{"compound": "zinc-blende GaAs", "space_group": "F-43m", "system": "Se incorporated on the As sublattice, charge +1, atom: As with 4 Ga at 2.43 to 2.47 Å, 4.0 Å from the defect", "method": "PBEsol ΔSCF on r2SCAN geometries", "remark": "such values missed their lab check; one k-point can split like atoms by about 0.3 eV", "As 3d BE shift vs. pristine crystal [eV]": 0.26}
{"compound": "Al2O3-covered, cation-terminated In0.5Ga0.5As(001)", "system": "As atom (bonded to 1 Si at 2.41 Å, 1 Ga at 2.61 Å and 2 In at 2.67 to 2.73 Å; bonded to the added Si; 1.9 Å into the In0.5Ga0.5As from the interface) at a Ga dangling bond (backed by two As and one O) with Si in place of the Ga (charge +2; 0.9 Å into the In0.5Ga0.5As from the interface) in a stack", "method": "HSE06 ΔSCF", "remark": "atoms' shifts narrowly missed their lab check; one small model of the interface; the alloy is an ordered stand-in; includes a wider rearrangement of the stack; the defect has rebonded away from its first site", "As 3d core-level shift (CLS) from the mean binding energy inside the In0.5Ga0.5As in the absence of the defect [eV]": 1.21}